Computed values

Q: What does hybrid DFT (HSE06) give for Ba_Pt in cubic Ba2 O6 Pt1 Zr1 in Fm-3m (remark: further charges may be stable)?
A: The (-/2-) thermodynamic transition level above the valence band edge is 0.97 eV and the (-/2-) thermodynamic transition level below the conduction band edge is 2.34 eV.

Q: What does r2SCAN+U give for an orthorhombic Mo1 O4 Sr2(100) slab in Pbca (a half layer of O termination above Sr2MoO2)?
A: The surface energy per unit area is 1.0 J/m².

Task: estimate the r2SCAN+rVV10 with HSE06 band edges result for N_i in tungstenite (tungsten(IV) sulfide) in P63/mmc (at the allowed chemical potentials that minimize its formation energy).
Answer: energy of formation for net charge +1 with the electron chemical potential at the VBM 3.76 eV, energy of formation for net charge 0 with the electron chemical potential at the VBM 3.54 eV and energy of formation for net charge -1 with the electron chemical potential at the VBM 4.21 eV

Task: estimate the PBE0 result for Al on Zr's site next to Al on Zr's site in HfZrO4 in Pc (an ordered alloy).
Answer: binding energy of the complex ((Al_Zr-Al_Zr)^2- formed from Al_Zr^- + Al_Zr^-, positive = bound) 0.15 eV

Task: estimate the r2SCAN+rVV10 with HSE06 band edges result for Cs vacancy in CsPrS2 in R-3m (remark: further charges may be stable).
Answer: no-phonon line energy for electron trapping by the defect in charge state 0 2.60 eV, lattice relaxation energy for electron capture by the 0 charge state 0.45 eV, mean phonon energy ħω for electron capture at q = 0 23 meV, lower bound to the Huang-Rhys S factor for electron capture at a centre in charge state 0 19.2, classical CC-diagram barrier to nonradiative electron trapping by a defect of charge 0 2.61 eV and PL band maximum ħω_max for radiative capture of a CBM electron in charge state 0 2.16 eV

Task: estimate the hybrid DFT (HSE06) result for Ni migration by the interstitial mechanism in Ga2O3 (β-phase, charge +2, unpaired electrons: 2) (remark: this method missed its lab check).
Answer: migration energy along the [0 1 0] direction 0.58 eV

Q: What does DFT (r2SCAN) give for a hexagonal Al1 Co1 La3 S7(10-10) slab in P63 (a half layer of Co termination above S, from the bulk band edges)?
A: The electron affinity χ is 4.6 eV.

Task: estimate the DD-RSH-CAM result for V_O in monoclinic Ga2 Ge1 Na2 O6 in C2/m (8j site at (0.22, 0.16, 0.69)) (remark: further charges may be stable).
Answer: (2+/+) thermodynamic transition level above the valence band edge 4.60 eV, (2+/+) thermodynamic transition level below the conduction band edge 2.57 eV, (+/0) thermodynamic transition level above the valence band edge 4.80 eV and (+/0) thermodynamic transition level below the conduction band edge 2.37 eV

Task: estimate the DFT (r2SCAN) result for a monoclinic N3 Sc2 Ti2(001) slab in C2/m (Ti termination above N).
Answer: outward displacement of the outermost Ti atoms relative to the slab centre -0.12 Å

Q: What does r2SCAN with HSE06 band edges give for H_i in monoclinic Cu2 Hg1 S1 Se3 Sn1 in Cm?
A: The (+/0) thermodynamic transition level above the valence band edge is 0.40 eV and the (+/0) thermodynamic transition level below the conduction band edge is 0.01 eV.

Task: estimate the r2SCAN with HSE06 band edges result for V_Ba in stillwellite-type barium borophosphate.
Answer: (-/2-) thermodynamic transition level above the valence band edge 2.07 eV and (-/2-) thermodynamic transition level below the conduction band edge 5.46 eV

Q: What does DFT (r2SCAN) give for a tetragonal Ba2 In2 O6 Sr1(103) slab in I4/mmm (Ba termination above O, from the bulk band edges)?
A: The electron affinity χ is 1.9 eV.